First-principles data

Task: estimate the MACE-MPA-0+D3(BJ) (machine-learned potential) result for Cu2GaAlO4 [C2/m].
Answer: E_f -1.84 eV atom⁻¹

Task: estimate the MACE-MPA-0 (machine-learned potential) result for ordered NiIn0.5Al0.5 [P4/mmm].
Answer: E_f -0.29 eV atom⁻¹